DFT results

| formula | system | theory | Ti–F distance of the newly created bond at the product geometry [Å] |
|---|---|---|---|
| β-Si3N4(0001) (NH2: 6.0 nm⁻², NH: 6.0 nm⁻²) | etch step (*N)2(*NH)Ti(NH2) + HF(g) → (*N)2(*NH)TiF + NH3(g) (HF replacing NH2; Ti in place of the reacting Si atom), 1.50 nm² cell | r2SCAN+rVV10 | 1.82 |